1. CuPtAg4 (C2/m): LDA formation energy 0.05 eV atom⁻¹
2. Rb2CaZnF6 (Fm-3m): PET-MAD-S 1.6 (machine-learned potential) formation energy -3.30 eV atom⁻¹
3. Al4S4IClBr2 (P1): r²SCAN+D3(BJ) formation energy -1.36 eV atom⁻¹
4. Cu2InAlSe4 (I-4): rSCAN formation energy -0.66 eV atom⁻¹